Formula, Case, Theory, Remark, Result
reaction NiCl2* → NiCl* + Cl* on Ni-terminated δ-Ni2Si(100) (axes b < a < c) precovered with 5.7 Cl per nm², surface cell area 1.05 nm², harmonic transition-state theory on optB88-vdW//rev-vdW-DF2, the same calculation in rev-vdW-DF2 missed its lab check on clean surfaces' barriers; an adsorbed state may be short-lived; the saddle has no imaginary mode on a rigid slab, "log10 kb (s⁻¹ per site, unit coverages) at 300 °C 5.5"
the reaction SiH2I2* → SiH2I* + I* on Co/Si-terminated CoSi(100) precovered with 1.9 (EtCp) per nm², 1.56 nm² cell, harmonic transition-state theory on r2SCAN+rVV10//rev-vdW-DF2, "the same calculation in rev-vdW-DF2 missed its lab check on clean surfaces' barriers; the barrier may be too low, as DFT didn't follow the whole path; the slab's lower magnetic state isn't used", "log10 kb (s⁻¹ per site, unit coverages) at 300 °C -2.7; decadic logarithm of the reactive sticking coefficient at 300 °C in the absence of blocking by the layer 0.0"
SiClCH2CHCH2* → CH2CHCH2* + SiCl* on Co/Si-terminated CoSi2(110), -, harmonic transition-state theory on RPBE//rev-vdW-DF2, a lower minimum than the products' lies just after the saddle, "log10 kb (s⁻¹ per site, unit coverages) at 300 °C 2.0"
"loss of one I atom from adsorbed TiI2 to the Si/Ti-terminated Ti5Si3(0001) surface, leaving TiI* and I*", -, harmonic transition-state theory on rev-vdW-DF2, this method missed its lab check on barriers; the program warned about an electronic state, "log10 kb (s⁻¹ per site, unit coverages) at 300 °C 7.3"